formula & space group & theory & volume [Å³ per atom] \\
\hline
Heusler SnFeCo$_{2}$ & Fm$\bar{3}$m & r2SCAN & 13.2 \\
nickel monocarbide & P$\bar{3}$m1 & r2SCAN+rVV10 & 9.4 \\
intermetallic Y$_{2}$Fe$_{5}$Co$_{12}$ & R$\bar{3}$m & r2SCAN & 12.9 \\
Zn$_{5}$CN$_{2}$ & P$\bar{4}$m2 & r2SCAN+rVV10 & 13.6 \\
indium ruthenium oxide (In$_{2}$RuO$_{5}$) & C2/m & r2SCAN & 12.2 \\
copper vanadium oxide (Cu$_{3}$VO$_{6}$) & P2$_{1}$/c & r2SCAN & 10.6 \\
Cu$_{6}$BiCs$_{4}$SbF$_{22}$ & Cm & r2SCAN+U & 17.0 \\
intermetallic Sc$_{2}$Re & P$\bar{3}$ & r2SCAN & 20.4 \\
Ga2TaTe5 & P-1 & r2SCAN+rVV10 & 30.5 \\
barium copper oxide (Ba$_{3}$Cu$_{2}$O$_{5}$) & Cmcm & r2SCAN & 16.9 \\
yttrium bismuth iridium oxide (YBiIrO$_{5}$) & P2$_{1}$/c & r2SCAN+rVV10 & 13.1 \\
yttrium copper tungsten oxide (Y$_{12}$Cu$_{11}$WO$_{28}$) & P1 & r2SCAN+U & 14.4 \\
intermetallic V$_{8}$Mn$_{5}$Al$_{3}$ & R3m & r2SCAN & 13.8 \\
tantalum tungsten oxide (Ta$_{2}$W$_{2}$O$_{9}$) & C2/m & r2SCAN+U & 13.8 \\
Sn$_{2}$SiO$_{4}$ & P2 & r2SCAN+rVV10 & 15.2 \\
VMgCuCaSe$_{4}$ & P1 & r2SCAN & 22.4 \\